{"compound": "the aqueous cleavage of the Si-O bond of Si(CH3)(OH)2-OSiH3 (a cluster model of a low-k organosilicate) by F⁻ with NH4⁺", "system": "3 further explicit waters, etchant at 1 mol/L, its parts already together, associative path", "method": "LC-ωPBE-D3(BJ)/SMD//B3LYP-D4", "remark": "this method missed its lab check", "Gibbs energy of the reactant complex relative to the separated reactants (25 °C) [kJ/mol]": 14.8, "Gibbs energy of the first transition state relative to the separated reactants (Si-F forms, 25 °C) [kJ/mol]": 56.8, "Gibbs energy of the intermediate relative to the separated reactants (adduct, 25 °C) [kJ/mol]": 43.5, "Gibbs energy of the second transition state relative to the separated reactants (Si-O breaks, 25 °C) [kJ/mol]": 71.6, "Gibbs energy of the product complex relative to the separated reactants (25 °C) [kJ/mol]": 34.1}
{"compound": "low-density amorphous InGaZnO4 (5.53 g/cm³)", "system": "O atom (bonded to 1 In, 1 Ga and 1 Zn; 3.20 Å from the defect) at interstitial H (charge -1; as H on metal; nearest metals Zn at 1.7 Å, In at 1.9 Å, Zn at 2.9 Å, In at 2.9 Å and In at 3.4 Å)", "method": "r2SCAN", "remark": "such values missed their lab check; a learned potential made the glass; usually not the lowest form at this charge", "quadrupole coupling C_Q of ¹⁷O [MHz]": 5.25, "field-gradient asymmetry η": 0.57}
{"compound": "amorphous SiO2 with 4.1 OH per nm²", "system": "reaction O-H* + AlMe2(OiPr) → O-AlMe(OiPr)* + CH4 (AlMe2(OiPr) = isopropoxodimethylaluminium), 1.45 nm² cell", "method": "optB88-vdW//r²SCAN+rVV10", "remark": "r2SCAN+rVV10 missed its lab check on barriers; one patch of a glass that a learned potential made; the slab has a lower form", "transition-state energy (relative to the separated reactants) [eV]": -1.14}
{"compound": "gaseous RhClBr⁻", "system": "triplet, anion of: bromochlororhodium", "method": "PBE0-D3(BJ)//ωB97X-D3(BJ)", "remark": "the singlet is spin-contaminated, so the true gap is probably about twice this", "electronic energy of the singlet relative to the triplet [eV]": 0.40}
{"compound": "TiFe", "space_group": "Pm-3m", "system": "r2SCAN-relaxed structure", "method": "PBEsol", "mean Fermi velocity [×10⁵ m/s]": 5.62}
{"compound": "a-Si3N4 with 4.3 NH2/nm² and 4.3 NH/nm²", "system": "reaction Mo(CO)6 → MoC6O6(NH2)* (in which the surface's Si-N bond parts, with what it took from the surface in brackets) at a full inhibitor layer of butylamine (bound by BuNH2 → C4H11N*; 1.7 per nm²), 1.16 nm² periodic slab, gas held at 10 Pa", "method": "transition-state theory on HSE06-D3(BJ)//r²SCAN+rVV10", "remark": "not checked against measurements; its edge-sharing tetrahedra may be unusually reactive; one patch of a glass that a learned potential made; the product can fall back, so it assumes a further step that takes 1 s; the slab has a lower form; with estimated vibrations", "log10 of the net rate per site in s⁻¹, ignoring competing reactions (150 °C)": -7.5, "log10 of the net rate per site in s⁻¹, ignoring competing reactions (250 °C)": -6.8, "log10 of the net rate per site in s⁻¹, ignoring competing reactions (350 °C)": -7.5}
{"compound": "Si(111) capped by a monolayer of H, one on each topmost Si", "system": "etch step (*Si)SiCl3 + Cl(g) → *Si• + SiCl4(g) (Cl• breaking the last Si-Si back bond), surface unit cell of 1.15 nm²", "method": "r²SCAN+rVV10", "remark": "the saddle covers only part of the step; the saddle may be that of another motion", "Si-Cl distance at the transition state (a bond that the reaction forms) [Å]": 4.03, "Si-Si distance at the transition state (a bond that the reaction breaks) [Å]": 2.34, "lower bound on the transition state's imaginary frequency [cm-1]": 17}
{"compound": "amorphous In-Ga-Zn oxide (In:Ga:Zn = 2:1:1)", "system": "Ga atom (bonded to 4 O; 3.76 Å from the defect) at interstitial H (charge -1; as H on metal; nearest metals Zn at 1.5 Å, Ga at 2.1 Å, In at 2.6 Å, In at 3.2 Å and Ga at 3.5 Å)", "method": "LAK on r²SCAN geometries", "remark": "such values missed their lab check; a learned potential made the glass; usually not the lowest form at this charge", "quadrupole coupling C_Q of ⁷¹Ga [MHz]": 18.7}
{"compound": "gas-phase reaction Al(N(CH3)2)2Br → AlH(N(CH3)2)Br + CH3NCH2", "method": "transition-state theory on PBE0-D3(BJ) with Lindemann falloff", "remark": "the same calculation in ωB97M-V missed its lab check on main-group rates; the saddle lies below the separated products", "log10 of the rate constant in s⁻¹ (300 °C, in 100 Pa of N2)": -1.9}
{"compound": "gallium mononitride (GaN)", "system": "Sb-for-N substitution, spin state with total moment 1 μB for defect charge +1 and 0 μB for defect charge 0", "method": "DD-r²SCAN", "transition level above valence band (+1/0) [eV]": 1.18, "transition level below conduction band (+1/0) [eV]": 2.51}
{"compound": "H2S adsorbed on a freestanding MoS2 monolayer with one S vacancy per 16 top-layer S sites", "system": "intact molecule, surface coverage 0.72 nm^-2", "method": "r²SCAN+rVV10", "deformation energy of the surface [eV]": 0.30, "deformation energy of the adsorbate [eV]": 0.06, "interaction energy of the deformed adsorbate and surface [eV]": -0.62, "nonlocal dispersion term of the adsorption energy [eV]": -0.29, "zero-point energy change on adsorption [eV]": 0.10, "highest harmonic wavenumber of the adsorbate [cm-1]": 2220}
{"compound": "wz-AlN with a cation-site In concentration of 33.3%", "system": "-2% biaxially strained (0001) film, disorder represented by a single Al32In16N48 SQS, concerted polarization flip through the flat-layered hexagonal structure", "method": "r2SCAN", "remark": "not checked against measurements", "switching barrier [meV per formula unit]": 640.7, "energy of the reversed state relative to the start, with the dopants left in place [meV per formula unit]": -0.2, "spontaneous polarization (half the charge switched along c) [μC/cm²]": 134.4}
{"compound": "4H-carborundum", "system": "pair made of interstitial F and interstitial O, 4H polytype, charge +1, Cs symmetry, local vibrational mode: the only one, mainly a stretch of C-O", "method": "r2SCAN", "harmonic wavenumber [cm-1]": 1172, "harmonic wavenumber (¹⁸O in place of ¹⁶O at the defect's O) [cm-1]": 1144, "harmonic wavenumber (¹³C in place of ¹²C at a C 1.39 Å from the defect's O) [cm-1]": 1149}
{"compound": "the third intermediate in the aqueous oxidation of the Si-Si bond of Si(SiH3)F2-SiH3 (a cluster model of silicon) by HO2⁻", "system": "3 further explicit waters, etchant at 1 mol/L, multistep oxidation; at this point: adduct", "method": "ωB97M-V/SMD//B3LYP-D4", "Si-Si Wiberg bond order (bond to the leaving group)": 0.91, "intrinsic atomic orbital charge on the central Si [e]": 1.18, "intrinsic atomic orbital charge on the leaving Si [e]": 0.30, "Si-O Wiberg bond order (new bond)": 0.53}
{"compound": "amorphous gallium zinc oxide with an atomic Ga:Zn ratio of 2:1", "system": "O atom (neighbours Ga at 1.84 Å (which has 4 O), Ga at 1.84 Å (3 O), Zn at 2.24 Å (6 O); 3.64 Å from the defect) at an O vacancy (charge +1; the missing O was bonded to 2 Ga and 1 Zn; nearest metals Zn at 1.9 Å, Ga at 2.1 Å, Ga at 2.3 Å, Ga at 3.5 Å and Zn at 3.8 Å)", "method": "r2SCAN", "remark": "a learned potential made the glass; this form is never the stable one in HSE06", "net s spin on the atom (in its PAW sphere) [electrons]": 0.003, "net p spin on the atom (in its PAW sphere) [electrons]": 0.058}
{"compound": "bare rutile SnO2(110)", "system": "reaction Sn* + 4 Hhfac(g) → Sn vacancy holding 4 H + Sn(hfac)4(g) at a top Sn atom (originally bonded to 5 O), 1.29 nm² cell", "method": "r²SCAN+rVV10", "remark": "this method missed its lab check on which materials etch; sensitive to the slab's thickness", "overall reaction energy per atom removed [eV]": -2.07}
{"compound": "H/Si0.5Ge0.5(100)-(2×1) (two H per dimer, one on each atom)", "system": "reaction aniline → NHPh* + H* (by N-H scission, opening one of the surface's Si-Ge bonds), 1.22 nm² surface unit cell", "method": "HSE06-D3(BJ)//r²SCAN+rVV10", "remark": "not checked against measurements; one random arrangement of the alloy", "reaction energy (from the separated reactants to the adsorbed products) [eV]": -0.53}
{"compound": "HfZrO4", "space_group": "Pc", "system": "N on O's site next to W on Hf's site, polar orthorhombic phase, Hf and Zr in alternate (001) planes, charge +1, on the O site with 2 Hf at 2.04 to 2.13 Å and 1 Zr at 2.17 Å, atom: Hf with 6 O at 2.03 to 2.24 Å and 1 N at 2.30 Å, 2.3 Å from the defect", "method": "r²SCAN ΔSCF", "remark": "such values missed their lab check, which had only other elements; the frozen core may make Hf's shifts 10 to 20% too large", "core-level Hf 4f binding-energy shift (relative to the perfect crystal) [eV]": 0.13, "initial-state part of the Hf 4f shift (relative to the perfect crystal) [eV]": 0.19, "final-state (screening) part of the Hf 4f shift (relative to the perfect crystal) [eV]": -0.06}
{"compound": "reactant complex of the gas-phase protolysis Ir(acac)(CO)2 + CH3OH → Ir(CH3O)(CO)2 + Hacac", "system": "singlet; Hacac: acetylacetone (enol), acac: acetylacetonate", "method": "PBE0-D3(BJ)//ωB97X-D3(BJ)", "remark": "not checked against measurements", "enthalpy at 298 K relative to the separated reactants [kJ/mol]": 20.0}
{"compound": "single Ru adatom on 1L-WSe2", "method": "r²SCAN+rVV10", "remark": "this method missed its lab check on metal adatoms", "adsorption energy from the free atom (negative if bound) [eV]": -2.164}
{"compound": "reaction Ir(MeCp)(chd)* + O* → Ir(cyclo[C(CH2)CHCHCHCH])(chd)* + OH* on Ir(111) precovered with 7.4 O per nm²", "system": "1.61 nm² cell, chd: 1,3-cyclohexadiene", "method": "optB88-vdW//rev-vdW-DF2", "remark": "the same calculation in rev-vdW-DF2 missed its lab check on clean surfaces' barriers; the clean surface's cell may differ in width", "energy of the transition state less that on the clean surface, both relative to the gas [eV]": 0.73}
{"compound": "reaction Al(acac)(CH3)2* → Al(acac)(CH3)* + CH3* on Al/Rh-terminated RhAl(110)", "system": "acac: acetylacetonate", "method": "optB88-vdW//rev-vdW-DF2", "remark": "this method puts whole depositions too far uphill", "reaction energy (each species adsorbed separately) [eV]": -0.31}
{"compound": "an isolated pair of neutral Rb and Pt atoms", "system": "lowest electronic state found, head-on collision, by centre-of-mass energy", "method": "scalar-relativistic PBE0", "remark": "not checked against measurements; lacks spin-orbit coupling, which matters here", "distance of closest approach (at 1 eV) [Å]": 1.926, "distance of closest approach (at 3 eV) [Å]": 1.827, "distance of closest approach (at 10 eV) [Å]": 1.648, "distance of closest approach (at 30 eV) [Å]": 1.439, "distance of closest approach (at 100 eV) [Å]": 1.182}
{"compound": "a-InGaZnO (In:Ga:Zn = 4:1:1)", "system": "O atom (bonded to 2 In and 1 Zn; 3.17 Å from the defect) at interstitial H (charge -1; as H on metal; nearest metals In at 1.8 Å, In at 2.1 Å, Zn at 2.2 Å, Zn at 2.8 Å and Ga at 3.0 Å)", "method": "r2SCAN", "remark": "such values missed their lab check; a learned potential made the glass; the structure isn't a minimum in HSE06; usually not the lowest form at this charge", "quadrupole coupling C_Q of ¹⁷O [MHz]": 2.10, "field-gradient asymmetry η": 0.57}
{"compound": "bare Ru(0001)", "system": "reaction [C6H15O3Si]* + Ru(EtCp)2 → EtCp* + [C6H15O3Si]Ru(EtCp)* (Ru(EtCp)2 = bis(ethylcyclopentadienyl)ruthenium) at a full inhibitor layer of trimethoxy(propyl)silane (bound by Si(nPr)(OMe)3 → SiC6H15O3* + ½ H2; 1.9 per nm²), 1.57 nm² cell, gas at 10 Pa", "method": "transition-state theory on rev-vdW-DF2//r²SCAN+rVV10", "remark": "not checked against measurements; a higher saddle may lie on the way; with estimated vibrations", "log10 of the rate constant of the reaction from the adsorbed state in s⁻¹ (250 °C)": -23.0}
{"compound": "wz-AlN with a cation-site Nd concentration of 16.7%", "system": "σ = 0, Al40Nd8N48 SQS (one configuration), lowest path found for P reversal of 48 f.u., no constraint on the path", "method": "r²SCAN+rVV10", "remark": "the saddle is unconfirmed; 4f levels left out", "volume per cation site (at the transition state) [Å³]": 24.15, "c/a ratio (at the transition state)": 1.639, "theoretical band gap (at the transition state) [eV]": 3.02}
{"compound": "*CHCHC + *O → *CCHC + *OH on Rh(111)", "method": "optB88-vdW//rev-vdW-DF2", "remark": "not checked against measurements", "reaction energy (each species adsorbed separately) [eV]": 0.57}
{"compound": "breakdown of CH3CH(CH3)NC(CH3)(O)NC(CH3)CH3 already adsorbed on cobalt (0001) into CH3CH(CH3)NC(CH3)O* and CH3C(CH3)N*", "method": "r²SCAN+rVV10//rev-vdW-DF2", "remark": "the same calculation in rev-vdW-DF2 missed its lab check", "activation barrier from the adsorbed reactant [eV]": 0.06}
{"compound": "the gas-phase insertion GaF3 + SiCl2 → Ga(SiCl2F)F2", "method": "ωB97X-D3(BJ)", "Hirshfeld charge on the Ga in the product [e]": 0.58, "Hirshfeld charge on the Si in the product [e]": 0.34}
{"compound": "gas-phase ion-pair formation e⁻ + In(EtCp)Me2 → In(EtCp)Me⁺ + CH3⁻ + e⁻", "method": "PBE0-D3(BJ)//ωB97X-D3(BJ)", "remark": "not checked against measurements", "thermochemical threshold energy at 0 K [eV]": 8.20}
{"compound": "gaseous MoS2", "system": "name: molybdenum disulfide", "method": "ωB97M-V//ωB97X-D3(BJ)", "ground-state spin multiplicity": 3}
{"compound": "gas-phase oxidative addition MoCp2 + CH3OH → MoH(CH3O)Cp2", "method": "PBE0-D3(BJ)//ωB97X-D3(BJ)", "remark": "the same calculation in ωB97M-V missed its lab check on activation energies", "activation enthalpy at 298 K (from separated reactants, singlet path) [kJ/mol]": 46.7}